Calculated properties

YSc₆Se₇S (space group P1), close pair
functional: AM05
density of states within about 0.4 eV of the Fermi level: 0.455 states/eV per atom

AlGa3AsSb3 (space group Cm)
functional: LDA
density of states within about 0.4 eV of the Fermi level: 0.053 states/eV per atom

CsCl-type RuAl, vanadium-on-ruthenium substitution, 1 in 16
functional: LDA
density of states within about 0.4 eV of the Fermi level: 0.669 states/eV per atom

ZrNbSe2Te2 (space group P2/m)
functional: LDA
density of states within about 0.4 eV of the Fermi level: 0.558 states/eV per atom

B8 AlAs, sodium-on-aluminum substitution (Na_Al), 4.17% Na
functional: r2SCAN
density of states within about 0.4 eV of the Fermi level: 0.270 states/eV per atom

Ti₄CoBi₂ (space group C2/c), neutral vacancy on the cobalt sublattice (V_Co), 28-atom cell
functional: PBEsol
remark: doubtful: it relaxed to a cell whose proportions differ from the given one's by over 8%
density of states within about 0.4 eV of the Fermi level: 1.096 states/eV per atom

NaCu4S4 (space group P-3m1), I substituting for S (next to 4 Cu), 6.25% I
functional: LDA
density of states within about 0.4 eV of the Fermi level: 0.248 states/eV per atom

Hf2Co6B (space group P4/mmm)
functional: r2SCAN
density of states within about 0.4 eV of the Fermi level: 0.503 states/eV per atom
spin polarisation near the Fermi level: -69.61 %
largest spin moment on one atom: 0.892 μB

MgHfCu₄ (space group F-43m), cobalt-on-copper substitution (Co_Cu), 1 in 16
functional: PBEsol
density of states within about 0.4 eV of the Fermi level: 0.492 states/eV per atom

MgAuSb (space group I-4m2), Te substituting for Sb, under -2% of biaxial strain in the (001) plane, 1 in 8
functional: r2SCAN
density of states within about 0.4 eV of the Fermi level: 0.192 states/eV per atom

Ca₂Au₈Sn (space group P-1), indium-on-gold substitution (In_Au) (site 4 of 4), 1 in 24
functional: HSE06
density of states within about 0.4 eV of the Fermi level: 0.277 states/eV per atom

Nb₃WAl₂C₂ (space group P3m1), phosphorus-on-carbon substitution (P_C) (next to 6 Nb), 1 in 8
functional: mBEEF
density of states within about 0.4 eV of the Fermi level: 0.396 states/eV per atom

Au₂In₂BiSb (space group P-4m2), tin-on-indium substitution (Sn_In) (site 1 of 2), 25% Sn
functional: LDA
density of states within about 0.4 eV of the Fermi level: 0.438 states/eV per atom

infinite-layer CaCuO₂, chlorine-on-oxygen substitution (Cl_O), 1 in 16
functional: LDA
density of states within about 0.4 eV of the Fermi level: 0.170 states/eV per atom

Sr₃IrN₃ (space group P6₃/m), oxygen-on-nitrogen substitution (O_N), 1 in 12
functional: HISS
remark: doubtful: the cell isn't fully relaxed
density of states within about 0.4 eV of the Fermi level: 0.142 states/eV per atom

hP16-WB₃, neutral nitrogen at an interstitial site (Nᵢ), 48-atom cell
functional: HSE06
density of states within about 0.4 eV of the Fermi level: 0.124 states/eV per atom

V₃AlC₂ (space group P6₃/mmc)
functional: LDA
density of states within about 0.4 eV of the Fermi level: 0.520 states/eV per atom

Zr₅Te₆ (space group P-3m1), lead-on-zirconium substitution (Pb_Zr) (site 4 of 4), 1 in 15
functional: r2SCAN
density of states within about 0.4 eV of the Fermi level: 0.574 states/eV per atom

Pd₉GaSn₂ (space group P4/mmm), zinc-on-palladium substitution (Zn_Pd) (site 4 of 4), 2.78% Zn
functional: PBEsol
density of states within about 0.4 eV of the Fermi level: 0.483 states/eV per atom

Ti₃Ru₃Ir₂PtSn₃ (space group Imm2)
functional: HSE06
density of states within about 0.4 eV of the Fermi level: 0.249 states/eV per atom
energy of mixing from TiRuIrSn and TiRuPtSn in the I-4m2 structure: -0.760 meV/atom

TiWCoPt (space group Pmmm)
functional: r2SCAN
density of states within about 0.4 eV of the Fermi level: 0.820 states/eV per atom

RuZnSn₄ (space group I4/mcm)
functional: HSE06
remark: doubtful: the k-mesh, or the interpolation on it, may be too coarse
density of states within about 0.4 eV of the Fermi level: 0.219 states/eV per atom

PdNi₅Se₈ (space group I-4m2), neutral antisite selenium on the nickel sublattice (Se_Ni) (6-fold site), 28-atom cell
functional: HSE06
density of states within about 0.4 eV of the Fermi level: 0.413 states/eV per atom

W₂Rh₉Ga (space group P4/mmm), indium-on-gallium substitution (In_Ga), 1 in 4
functional: r²SCAN+D3(BJ)-ATM
density of states within about 0.4 eV of the Fermi level: 0.640 states/eV per atom